Calculated properties

| Crystal | System | Method | Remark | O K-edge absorption cross section at the 1st of 3 peaks [Mb] | X-ray absorption cross-section σ at the 2nd of 3 O K-edge peaks [Mb] | Oxygen K-edge X-ray absorption cross section at peak 3 of 3 [Mb] |
|---|---|---|---|---|---|---|
| amorphous InGaZnO4 of low density (4.75 g/cm³) | O atom (neighbours Zn at 1.84 Å (which has 3 O), Zn at 1.90 Å (4 O), In at 2.07 Å (6 O)), defect-free, quenched sample 3, 1 eV broadening, energy scale calibrated to ZnO's measured peak | r²SCAN with a full core hole | not checked against measurements; a learned potential made the glass | 1.15 | 0.71 | 0.60 |